Calculated properties

Formula & Symmetry & Case & Theory & Remark & Formation energy [eV] \\
\hline
Pd$_2$SbHg & Fm-3m, cubic & neutral Pd antisite on the Hg site (PdHg), 32-atom cell, from the pure elements & r²SCAN & doubtful: it includes the strain energy of another functional's geometry & -0.91 \\